Computed values

[PBEsol] NbBeB (space group P6_3/mmc): 300 K nanowire resistivity for a square cross section 8 nm on a side = 40.3 uOhm cm